Simulation summary

| Formula | Space group | System | Theory | Total magnetic moment per atom [μ_B/atom] |
|---|---|---|---|---|
| ordered Sr₀.₅Ca₀.₅RuO₃ | P4/mmm | - | DFT-r2SCAN | 0.4 |
| TiTcNiAl intermetallic | F4̄3m | constrained to the TiTcPtAl lattice | DFT-HSE06 | 0.0 |